DFT (LDA) run on monoclinic Na2LiRh3O6 (space group C2/m) finished: energy of mixing ΔE_mix (reference states: NaRhO2 and LiRhO2, both in space group R-3m) = 14.41 meV per atom